Computed values

We ran rev-vdW-DF2 on an adlayer of CH on aluminum-terminated ZrAl3(110) with the D0₂₃ structure (1.47 nm² cell) (remark: not checked against measurements; lies above a mixture of thinner and denser layers in rev-vdW-DF2) and found that its ΔE_f per adsorbate at 2.0 nm^-2 vs. CH4(g) and H2(g), mean is 1.32 eV.
We ran rev-vdW-DF2//r2SCAN+rVV10 on the etch step (*N)3Si(OH) + H2O(g) → (*N)2Si(OH)2 + *NH (H2O breaking the Si-N back bond) on amorphous Si3N4 with 4.3 NH2 and 4.3 NH per nm² (at the Si that starts bonded to O at 1.65, N at 1.73, N at 1.78 and N at 1.79 Å, whose 1.79 Å bond breaks, 1.16 nm² cell) (remark: not checked against measurements; one patch of a glass that a learned potential made; one site of one small amorphous model; the surface is metastable, as it has a lower form) and found that its reactant adsorption energy (negative if bound) is -0.80 eV.
We ran rev-vdW-DF2 on Nb_4 supported on hydroxylated α-Al2O3 (0001) with 15.3 bridging OH/nm² (lowest form found, unreacted with the surface) (remark: the same calculation in r2SCAN+rVV10 missed its lab check; may include a change of the surface itself; rests on an intact structure that is metastable against reacting with the surface) and found that its reaction energy for cluster(N) → cluster(N−1) + isolated adatom, all adsorbed is 4.25 eV.
We ran HSE06 on r2SCAN geometries on an O atom (bonded to 1 In, 1 Ga and 2 Zn; 3.19 Å from the defect) at an O vacancy holding one H (charge -1; as H on metal; the missing O was bonded to 2 Ga and 1 Zn; nearest metals Ga at 1.5 Å, Ga at 1.7 Å, Zn at 2.1 Å, Zn at 3.2 Å and Zn at 3.4 Å) in amorphous mixed oxide of indium, gallium and zinc in the atomic proportions 1:1:2 (remark: such values missed their lab check; a learned potential made the glass; metals trap two of the electrons, and in HSE06 such forms are almost never as stable as charge +1) and found that its ¹⁷O quadrupole coupling C_Q (eQV_zz/h) is 2.78 MHz.
When an α-In2Se3-type monolayer of Al2Se2Te (Se-Al-Te-Al-Se from the bottom) (relaxed from a polar start, fourfold metal below and sixfold above) is calculated with PBEsol with spin-orbit coupling (remark: not checked against measurements; another form is lower than the polar one), the absolute Γ-point VBM position (referenced to the vacuum above) is -5.168 eV and the M-valley conduction band edge E_c relative to the vacuum level on the upper side is -4.964 eV.
When the band of the bend of CH bonded to two C and Hf (mixed with the C-C stretch of CH bonded to two C and Hf; antisymmetric deformation of CH3 bonded to N; the highest in wavenumber of 6 such; 2 modes per cell) at the reacting site after the step HfCp(NMe2)3 → Hf(C5H5)(NMe2)2* + NMe2* on bare Si(100), with buckled dimers (p(2×2)) (1.2 nm² cell) is calculated with rev-vdW-DF2 (remark: not checked against measurements; the product may have lower forms), the out-of-plane IR intensity per cell is 1.6 km/mol.
We ran CCSD(T)//ωB97X-D3(BJ) on the gas-phase dissociative electron attachment e⁻ + AsH(OiPr)2 → As(OiPr)2⁻ + H (remark: not checked against measurements) and found that its thermochemical onset at 0 K is 1.87 eV.
When Hf-site W next to Hf-site Si (W_Hf–Si_Hf) in monoclinic hafnium oxide (charge -2, spin 1, about C1 symmetry, nucleus: O with 1 Si at 1.70 Å and 2 Hf at 2.13 to 2.15 Å, 4.6 Å from the atom with the most spin) is calculated with PBEsol on HSE06 geometries (remark: may be spin-contaminated), the ¹⁷O hyperfine coupling (A_xx + A_yy + A_zz)/3 is 14.5 MHz, the uniaxial hyperfine constant b of the oxygen-17 nucleus (A∥ = a + 2b) is 3.60 MHz, the ¹⁷O C_Q is 2.41 MHz and the Voronoi atomic spin population ρ is -0.044 electrons.
When the 11 O atoms (those within 4 Å of the defect) at an O vacancy holding one H (charge +1; as H on metal; the missing O was bonded to 2 In and 1 Ga; nearest metals Ga at 1.9 Å, In at 1.9 Å, In at 2.5 Å, Ga at 2.9 Å and Zn at 3.0 Å) in amorphous In-Ga-Zn oxide (In:Ga:Zn = 2:3:1) is calculated with r2SCAN (remark: not checked against measurements; a learned potential made the glass; without the cell's charged background, about 0.2 eV higher per unit of positive charge), the average initial-state O 1s core-level binding energy shift relative to the same atoms in the defect-free structure is 0.24 eV.
When the reaction O-Mn(iPr-amd)* + HCOOH → O-Mn(O2CH)* + HiPr-amd (co-reactant's ligand exchange; following O-H* + Mn(iPr-amd)2 → O-Mn(iPr-amd)* + HiPr-amd; the grafted Mn is bonded to one O and one OH of the surface; iPr-amd = N,N'-diisopropylacetamidinato) on hydroxylated α-cristobalite SiO2(101) with 4.9 single silanols per nm² (1.63 nm² cell) is calculated with r2SCAN+rVV10 (remark: this method missed its lab check on barriers; no saddle was found; the barrier from the intact adsorbed state is unknown), the barrier height with respect to the start of the path is 0.00 eV and the max(E_j − E_i) over all states i and later states j of the reaction path, including the desorbed state is 1.69 eV.
We ran TASK on r2SCAN geometries on Hg-doped InAs (F-43m, 6.25% of In sites substituted, 1.1×10²¹ cm⁻³) (periodic array of neutral dopants, at the undoped r2SCAN+rVV10 lattice, no spin-orbit coupling) (remark: the same calculation in HSE06 missed its lab check) and found that its optical band gap widening is 0.411 eV, its m*_h,opt is 0.478 m₀ and its ħω_p is 1.79 eV.
We ran r2SCAN-D4/SMD//B3LYP-D4 on the aqueous-phase Si-O bond-breaking reaction between the H2F3⁻ anion and Si(OH)F2-OH (3 further explicit waters, etchant at 1 mol/L, associative path) (remark: this method missed its lab check) and found that its ΔG(separated reactants → reactant complex) at 25 °C is -4.2 kJ mol⁻¹, its free energy of TS1 (Si–F formation with H transfer) relative to the isolated reactants at 25 °C is 15.3 kJ mol⁻¹, its G_rel of the 1st intermediate (adduct, T = 25 °C, referenced to separated reactants) is -17.1 kJ mol⁻¹, its Gibbs free energy of the second transition state (H transfer) relative to the separated reactants at 25 °C is 0.6 kJ mol⁻¹, its Gibbs free energy of the second intermediate (adduct) relative to the separated reactants at 25 °C is -7.2 kJ mol⁻¹ and its Gibbs free energy change from the isolated reactants to transition state 3 (silicon–oxygen bond scission) at 25 °C is 13.9 kJ mol⁻¹.
We ran transition-state theory on RPBE on an isolated Hf adatom at a close-packed step edge of Ni(100) (remark: the same calculation in r2SCAN+rVV10 missed its lab check on barriers; the adatom is metastable, as it's lower once it enters or rearranges the surface; the prefactor is assumed, and may be tenfold off) and found that its rate constant k(25 °C) per path for descent of the step by the exchange mechanism is 1400 s⁻¹, its rate constant k(100 °C) per path for descent of the step by the exchange mechanism is 94000 s⁻¹, its rate constant k(250 °C) per path for descent of the step by the exchange mechanism is 1.1e+07 s⁻¹ and its rate constant k(400 °C) per path for descent of the step by the exchange mechanism is 1.6e+08 s⁻¹.
When the band of the In-O stretch of O bonded to In and Mo (2 modes per cell) at the reacting site after the step MoO2Cl2 → MoO2Cl* + Cl* on clean bixbyite In2O3(111) (1.8 nm² cell) is calculated with r2SCAN+rVV10 (remark: other bonds also changed, which the equation doesn't show; noisy force constants; the product may have lower forms; less sure, as it couples to atoms that were held), the contrib. of named motion to band is 74 %.
We ran G0W0@ωB97X-D3(BJ)//ωB97X-D3(BJ) on gaseous H2Se (name: hydrogen selenide) (remark: not checked against measurements) and found that its binding energy of the occupied level numbered 4 from the HOMO, degenerate sets counted once is 23.0 eV.
We ran r2SCAN on the antipolar Pbca phase of HfO2 with 12.5% Ce substitution on the cation sublattice (clamped to the polar phase's (111) plane at -2% biaxial strain, in its own lowest orientation, one quasi-random Hf28Ce4O64 cell) (remark: not checked against measurements) and found that its energy above the polar Pca2_1 film is -11.1 meV per formula unit.
When CCCC(C)O(ads) → CCCCC(ads) + O(ads) on Al/Cu-terminated θ-CuAl2(101) is calculated with r2SCAN+rVV10//rev-vdW-DF2 (remark: not checked against measurements; the surface itself rearranges), the reaction energy with each species adsorbed separately is -0.97 eV.
We ran r2SCAN on Ga-site Zn next to Ga-site Ti (Zn_Ga–Ti_Ga) in beta-gallium oxide (in its lowest form at each charge) (remark: the supercell may bias an open shell's anisotropy; not checked against measurements) and found that its sensitivity of the defect formation energy to biaxial tensile strain in the (001) plane, charge state -1, electron chemical potential at the VBM is -110 meV/% and its formation energy strain slope, uniaxial tension ∥ [100], q = -1, E_F − E_VBM = 0 is -21 meV/%.
We ran r2SCAN on O-site Cl (Cl_O) in monoclinic zirconia (P2_1/c) (on the O site with 3 Zr neighbours at a mean 2.09 Å, net spin 1 μB at charge +2 and 0 μB at charge +1) (remark: one charge is never the lowest (negative U); one charge would lose its carrier to a band; such energies were too low in their lab check) and found that its vertical emission energy for radiative electron capture at charge state +2 is 3.34 eV.
We ran DD-r2SCAN on N on O's site in alpha-quartz GeO2 (P3121) (net spin 1 μB at charge +2 and 2 μB at charge +1, in a metastable form at charge +1) (remark: it has rearranged away from the named sites; the same atoms are lower as another defect) and found that its ΔQ (+2/+1) is 8.53 amu^½ Å and its maximum atomic displacement between charge states +2 and +1 is 0.47 Å.
We ran HSE06 + one-dimensional multiphonon theory on O-site P (P_O) in wurtzite zinc oxide (P6_3mc) (net spin 0 μB at charge +7 and 1 μB at charge +6) (remark: it has rearranged away from the named sites; the same atoms are lower as another defect; an unsure charge correction; one vibration describes it poorly; from an extrapolated curve; other routes probably dominate; such values missed their lab check badly, and real capture can be far faster) and found that its direct multiphonon electron capture cross-section at 300 K, charge state +7 is 7.5e-17 cm², its direct multiphonon electron capture cross-section at 150 K, charge state +7 is 1.4e-17 cm², its direct multiphonon electron capture cross-section at 450 K, charge state +7 is 4.3e-16 cm², its electron trapping coefficient at 300 K via direct multiphonon emission, trap charge state +7 prior to capture is 1.8e-09 cm³/s and its E_σ for electron capture near 300 K, initial charge state q = +7 is 0.10 eV.
We ran PBEsol with spin-orbit coupling on a CuInP2S6-type monolayer of AgBiP2Se6 in its polar form (the polar form is taken with its dipole pointing up, doped by two symmetric gates, carriers at 300 K, atoms held fixed, steps are vacuum above minus below, each extrapolated to the plane midway between the outermost atoms) (remark: not checked against measurements) and found that its potential jump when doped with 10×10¹³ h⁺/cm² is 137.2 mV, its potential jump when doped with 3×10¹³ h⁺/cm² is 174.1 mV, its potential jump when doped with 1×10¹³ h⁺/cm² is 184.7 mV, its Δφ at zero carrier concentration is 189.9 mV, its electrostatic potential step Δφ at a 2D electron density of 1×10¹³ cm⁻² is 190.0 mV and its electrostatic potential step Δφ at a 2D electron density of 3×10¹³ cm⁻² is 190.1 mV.
When the reaction Rh(MeCp)(chd)* + H* → Rh(chd)* + MeCpH* on Rh(211) (MeCpH: 1-methylcyclopentadiene, chd: 1,3-cyclohexadiene) is calculated with harmonic transition-state theory on optB88-vdW//rev-vdW-DF2 (remark: the same calculation in rev-vdW-DF2 missed its lab check on barriers; an adsorbate's ring lies on the surface, and has nearly left its metal; the saddle is only one stage's, and another may be higher; a lower path, on which other bonds change too, may exist; DFT didn't follow the whole path), the log10 of the forward rate constant in s⁻¹ at 200 °C, per site at unit coverages is 1.5, the log10 of the forward rate constant in s⁻¹ at 300 °C, per site at unit coverages is 3.5 and the log10 of the forward rate constant in s⁻¹ at 400 °C, per site at unit coverages is 4.9.
When a shorted FeCAP made of (001)-oriented Pca21 Hf0.5Zr0.5O2 and (0001)-oriented, nitrogen-terminated MoN electrodes (8 cation planes thick, ordered alloy, NiAs-type MoN strained to fit the film, abrupt single-domain model, polarization counted from cubic fluorite) is calculated with PBEsol on r2SCAN+rVV10 geometries (remark: not checked against measurements; the electrode is strained by up to 8.1%; an electrode reconstructed), the out-of-plane electric field in the film (negative when opposite to the polarization) is 3.9 MV/cm.